Ga₃InAl₄N₈ in Cm
functional: GGA-PBEsol
remark: doubtful: it relaxed to a cell whose proportions differ from the given one's by over 8%
formation energy referenced to the P3m1 phases of AlGaN₂ and AlInN₂: 9.186 meV/atom